First-principles data

| formula | case | method | remark | quadrupole coupling C_Q of ²H [MHz] | field-gradient asymmetry η |
|---|---|---|---|---|---|
| amorphous InGaZnO4 of low density (4.75 g/cm³) | H atom (of a hydroxyl; nearest O at 0.975 and 2.16 Å; its O has Ga at 1.93 Å (which has 4 O), Zn at 2.18 Å (4 O)) at interstitial H (charge +1; as a hydroxyl; nearest metals Ga at 2.4 Å, Zn at 2.5 Å, Zn at 2.7 Å, Zn at 2.7 Å and Zn at 3.2 Å) | HSE06 on r²SCAN geometries | such values missed their lab check, which had only other elements; a learned potential made the glass | 0.271 | 0.05 |
| amorphous gallium-zinc oxide (1:2 Ga:Zn) | H atom (neighbours Zn at 1.71 Å (which has 3 O), Zn at 1.72 Å (2 O); nearest O at 2.68 and 2.86 Å) at an O vacancy holding two H (charge 0; as two H on metals; the missing O was bonded to 1 Ga and 3 Zn; nearest metals Zn at 1.6 Å, Ga at 1.9 Å, Zn at 1.9 Å, Zn at 3.0 Å and Zn at 3.2 Å) | r²SCAN | such values missed their lab check, which had only other elements; a learned potential made the glass | 0.042 | 0.77 |
| amorphous In-Ga-Zn oxide (In:Ga:Zn = 3:1:2) | H atom (neighbours In at 1.81 Å (which has 4 O), In at 2.28 Å (5 O), In at 2.43 Å (5 O); nearest O at 2.48 and 2.73 Å) at an O vacancy holding two H (charge +2; as one H on metal and a hydroxyl; the missing O was bonded to 4 In; nearest metals In at 2.0 Å, In at 2.2 Å, In at 2.3 Å, In at 2.5 Å and Ga at 3.5 Å) | LAK on r²SCAN geometries | such values missed their lab check, which had only other elements; a learned potential made the glass; includes a lasting rearrangement of the glass | 0.047 | 0.21 |
| amorphous phase of In-Ga-Zn-O with 3:1:1 cation stoichiometry | H atom (of a hydroxyl; nearest O at 0.979 and 2.14 Å; its O has Ga at 2.04 Å (which has 5 O), In at 2.28 Å (5 O), In at 2.34 Å (6 O)) at interstitial H (charge +1; as a hydroxyl; nearest metals Ga at 2.5 Å, Zn at 2.6 Å, In at 2.7 Å, In at 2.9 Å and In at 3.1 Å) | r²SCAN | such values missed their lab check, which had only other elements; a learned potential made the glass | 0.256 | 0.06 |
| amorphous phase of In-Ga-Zn-O with 10:1:1 cation stoichiometry | H atom (neighbours In at 1.85 Å (which has 4 O), In at 2.08 Å (5 O); nearest O at 2.56 and 2.76 Å) at an O vacancy holding one H (charge +1; as H on metal; the missing O was bonded to 4 In; nearest metals In at 2.0 Å, In at 2.3 Å, In at 2.6 Å, In at 2.7 Å and Ga at 3.4 Å) | r²SCAN | such values missed their lab check, which had only other elements; a learned potential made the glass | 0.051 | 0.18 |
| amorphous In-Ga-Zn oxide (In:Ga:Zn = 2:2:1) | H atom (neighbours Ga at 1.63 Å (which has 4 O), In at 1.91 Å (5 O); nearest O at 2.32 and 2.42 Å) at interstitial H (charge -1; as H on metal; nearest metals Ga at 1.6 Å, In at 1.9 Å, Ga at 2.7 Å, Zn at 3.1 Å and Ga at 3.2 Å) | r²SCAN | such values missed their lab check, which had only other elements; a learned potential made the glass; usually not the lowest form at this charge | 0.086 | 0.08 |
| amorphous phase of In-Ga-Zn-O with 2:1:1 cation stoichiometry | H atom (of a hydroxyl; nearest O at 0.992 and 1.74 Å; its O has Ga at 1.95 Å (which has 4 O), Zn at 2.08 Å (4 O), Zn at 2.10 Å (5 O)) at interstitial H (charge -1; as a hydroxyl; nearest metals Ga at 2.3 Å, Ga at 2.4 Å, Zn at 2.6 Å, Zn at 2.6 Å and Zn at 2.6 Å) | LAK on r²SCAN geometries | such values missed their lab check, which had only other elements; a learned potential made the glass; it may ionize in a larger cell; metals trap two of the electrons, and in HSE06 such forms are almost never as stable as charge +1 | 0.207 | 0.09 |
| amorphous phase of In-Ga-Zn-O with 1:1:2 cation stoichiometry | H atom (neighbours Ga at 1.70 Å (which has 3 O), Ga at 1.76 Å (3 O); nearest O at 2.60 and 2.73 Å) at an O vacancy holding one H (charge +1; as H on metal; the missing O was bonded to 2 Ga and 1 Zn; nearest metals Ga at 1.8 Å, Ga at 2.1 Å, Ga at 3.2 Å, Zn at 3.4 Å and Zn at 3.4 Å) | r²SCAN | such values missed their lab check, which had only other elements; a learned potential made the glass; includes a lasting rearrangement of the glass | 0.073 | 0.25 |
| amorphous indium-gallium oxide (1:1 In:Ga) | H atom (of a hydroxyl; nearest O at 0.992 and 1.68 Å; its O has Ga at 1.85 Å (which has 4 O), In at 2.14 Å (3 O)) at interstitial H (charge -1; as a hydroxyl; nearest metals Ga at 2.3 Å, In at 2.5 Å, In at 2.8 Å, In at 3.1 Å and In at 3.4 Å) | r²SCAN | such values missed their lab check, which had only other elements; a learned potential made the glass; metals trap two of the electrons, and in HSE06 such forms are almost never as stable as charge +1; includes a lasting rearrangement of the glass | 0.207 | 0.15 |
| amorphous phase of In-Ga-Zn-O with 1:2:1 cation stoichiometry | H atom (neighbours In at 1.88 Å (which has 5 O), In at 2.05 Å (5 O); nearest O at 2.62 and 2.73 Å) at an O vacancy holding one H (charge -1; as H on metal; the missing O was bonded to 2 In and 1 Ga; nearest metals Ga at 1.6 Å, In at 1.9 Å, In at 2.3 Å, In at 3.2 Å and Zn at 3.3 Å) | HSE06 on r²SCAN geometries | such values missed their lab check, which had only other elements; a learned potential made the glass; metals trap two of the electrons, and in HSE06 such forms are almost never as stable as charge +1; the sign means little, as η is near 1 | -0.030 | 0.99 |
| amorphous In-Ga-Zn oxide (In:Ga:Zn = 4:2:3) | H atom (neighbours Zn at 1.65 Å (which has 3 O), Ga at 1.85 Å (3 O); nearest O at 2.50 and 2.54 Å) at an O vacancy holding one H (charge -1; as H on metal; the missing O was bonded to 1 In, 1 Ga and 1 Zn; nearest metals Ga at 1.4 Å, In at 1.8 Å, Zn at 2.2 Å, In at 3.2 Å and Zn at 3.3 Å) | LAK on r²SCAN geometries | such values missed their lab check, which had only other elements; a learned potential made the glass; it may ionize in a larger cell; metals trap two of the electrons, and in HSE06 such forms are almost never as stable as charge +1 | 0.054 | 0.57 |
| amorphous indium-zinc oxide (1:3 In:Zn) | H atom (neighbours Zn at 1.77 Å (which has 3 O), In at 1.87 Å (5 O); nearest O at 2.55 and 2.69 Å) at an O vacancy holding one H (charge +1; as H on metal; the missing O was bonded to 3 In and 1 Zn; nearest metals Zn at 2.0 Å, In at 2.1 Å, In at 2.2 Å, In at 2.7 Å and Zn at 2.8 Å) | LAK on r²SCAN geometries | such values missed their lab check, which had only other elements; a learned potential made the glass | 0.047 | 0.63 |
| amorphous In-Ga-Zn oxide (In:Ga:Zn = 1:3:2) | H atom (neighbours Zn at 1.65 Å (which has 3 O), Zn at 1.69 Å (3 O); nearest O at 2.53 and 2.63 Å) at interstitial H (charge -1; as H on metal; nearest metals Zn at 1.7 Å, Zn at 1.7 Å, Zn at 2.4 Å, Zn at 3.1 Å and In at 3.1 Å) | r²SCAN | such values missed their lab check, which had only other elements; a learned potential made the glass; usually not the lowest form at this charge | 0.084 | 0.11 |
| amorphous phase of In-Ga-Zn-O with 2:3:1 cation stoichiometry | H atom (neighbours Ga at 1.54 Å (which has 3 O); nearest O at 2.48 and 2.61 Å) at an O vacancy holding one H (charge -1; as H on metal; the missing O was bonded to 1 In and 2 Ga; nearest metals Ga at 1.8 Å, Ga at 1.8 Å, In at 2.1 Å, Ga at 3.6 Å and Ga at 3.6 Å) | LAK on r²SCAN geometries | such values missed their lab check, which had only other elements; a learned potential made the glass; it may ionize in a larger cell; metals trap two of the electrons, and in HSE06 such forms are almost never as stable as charge +1 | 0.084 | 0.12 |
| amorphous phase of In-Ga-Zn-O with 5:1:6 cation stoichiometry | H atom (neighbours In at 1.80 Å (which has 4 O), Zn at 1.90 Å (4 O); nearest O at 2.42 and 2.49 Å) at an O vacancy holding one H (charge +1; as H on metal; the missing O was bonded to 2 In and 2 Zn; nearest metals Zn at 2.0 Å, In at 2.3 Å, Zn at 2.4 Å, In at 2.5 Å and Zn at 2.9 Å) | HSE06 on r²SCAN geometries | such values missed their lab check, which had only other elements; a learned potential made the glass | 0.045 | 0.53 |
| amorphous indium-zinc oxide (2:1 In:Zn) | H atom (neighbours In at 1.82 Å (which has 5 O), In at 2.28 Å (4 O); nearest O at 2.51 and 2.68 Å) at an O vacancy holding two H (charge 0; as two H on metals; the missing O was bonded to 4 In; nearest metals In at 2.1 Å, In at 2.2 Å, In at 2.7 Å, In at 3.0 Å and In at 3.5 Å) | r²SCAN | such values missed their lab check, which had only other elements; a learned potential made the glass; the structure isn't a minimum in HSE06 | 0.049 | 0.09 |
| amorphous In-Zn oxide (In:Zn = 1:5) | H atom (neighbours Zn at 1.72 Å (which has 3 O), Zn at 1.91 Å (4 O); nearest O at 2.48 and 2.59 Å) at interstitial H (charge -1; as H on metal; nearest metals Zn at 1.7 Å, Zn at 1.9 Å, Zn at 2.3 Å, Zn at 2.6 Å and Zn at 3.1 Å) | LAK on r²SCAN geometries | such values missed their lab check, which had only other elements; a learned potential made the glass; usually not the lowest form at this charge | 0.050 | 0.12 |
| amorphous phase of In-Ga-Zn-O with 1:3:6 cation stoichiometry | H atom (neighbours Ga at 1.59 Å (which has 3 O); nearest O at 2.70 and 2.84 Å) at an O vacancy holding two H (charge +2; as one H on metal and a hydroxyl; the missing O was bonded to 1 Ga and 3 Zn; nearest metals Ga at 1.8 Å, Zn at 2.1 Å, Zn at 2.3 Å, Zn at 2.8 Å and Zn at 3.3 Å) | LAK on r²SCAN geometries | such values missed their lab check, which had only other elements; a learned potential made the glass; the structure isn't a minimum in HSE06 | 0.070 | 0.03 |
| amorphous indium-gallium oxide (3:1 In:Ga) | H atom (neighbours In at 1.80 Å (which has 4 O), In at 2.00 Å (6 O); nearest O at 2.35 and 2.35 Å) at interstitial H (charge -1; as H on metal; nearest metals In at 1.8 Å, In at 2.0 Å, Ga at 2.8 Å, In at 3.0 Å and Ga at 3.1 Å) | HSE06 on r²SCAN geometries | such values missed their lab check, which had only other elements; a learned potential made the glass; usually not the lowest form at this charge | 0.077 | 0.03 |
| amorphous indium-zinc oxide (5:1 In:Zn) | H atom (of a hydroxyl; nearest O at 0.991 and 1.77 Å; its O has In at 2.19 Å (which has 6 O), Zn at 2.24 Å (4 O), In at 2.27 Å (6 O)) at interstitial H (charge -1; as a hydroxyl; nearest metals Zn at 2.1 Å, In at 2.5 Å, In at 2.5 Å, In at 2.6 Å and In at 3.2 Å) | r²SCAN | such values missed their lab check, which had only other elements; a learned potential made the glass; it may ionize in a larger cell; metals trap two of the electrons, and in HSE06 such forms are almost never as stable as charge +1 | 0.217 | 0.05 |
| amorphous indium-gallium oxide (2:1 In:Ga) | H atom (neighbours Ga at 1.93 Å (which has 4 O), In at 2.00 Å (5 O), In at 2.23 Å (3 O); nearest O at 2.45 and 2.52 Å) at an O vacancy holding one H (charge -1; as H on metal; the missing O was bonded to 3 In and 1 Ga; nearest metals In at 1.7 Å, Ga at 2.2 Å, In at 2.2 Å, Ga at 2.5 Å and Ga at 3.5 Å) | HSE06 on r²SCAN geometries | such values missed their lab check, which had only other elements; a learned potential made the glass; metals trap two of the electrons, and in HSE06 such forms are almost never as stable as charge +1 | 0.033 | 0.80 |
| amorphous phase of In-Ga-Zn-O with 4:1:1 cation stoichiometry | H atom (of a hydroxyl; nearest O at 0.967 and 2.26 Å; its O has Ga at 1.84 Å (which has 4 O), In at 2.20 Å (6 O)) at interstitial H (charge -1; as a hydroxyl; nearest metals Ga at 2.5 Å, Zn at 2.7 Å, In at 2.7 Å, Zn at 3.1 Å and In at 3.2 Å) | HSE06 on r²SCAN geometries | such values missed their lab check, which had only other elements; a learned potential made the glass; it may ionize in a larger cell; metals trap two of the electrons, and in HSE06 such forms are almost never as stable as charge +1 | 0.296 | 0.06 |
| amorphous indium-zinc oxide (1:2 In:Zn) | H atom (of a hydroxyl; nearest O at 1.010 and 1.58 Å; its O has Zn at 2.02 Å (which has 4 O), In at 2.16 Å (5 O), In at 2.34 Å (6 O)) at interstitial H (charge +1; as a hydroxyl; nearest metals Zn at 2.4 Å, Zn at 2.6 Å, Zn at 2.6 Å, In at 2.7 Å and In at 2.8 Å) | HSE06 on r²SCAN geometries | such values missed their lab check, which had only other elements; a learned potential made the glass | 0.170 | 0.07 |